Rh2NbCa in P4/mmm; r2SCAN; NN Nb–Rh separation 2.67 angstrom; NN Ca–Rh separation 3.14 angstrom